Computed values

r²SCAN gives CaIr2Al9 [I41/amd] an average Bader volume of Ca of 14.3 Å³, an average Bader volume of Ir of 40.5 Å³ and an average Bader volume of Al of 11.5 Å³.
r²SCAN gives Ag5 Mg1 [Cmmm, No. 65] an enthalpy of formation of -0.09 eV/atom.
r²SCAN gives Cu1 H2 Ti2 [I4/mmm, No. 139] an enthalpy of formation of -0.33 eV/atom.
r2SCAN+U+rVV10 gives Cl6 Mn1 Pb1 [R3̄m, No. 166] a dNN(Mn–Cl) of 2.28 Å and a dNN(Pb–Cl) of 2.99 Å.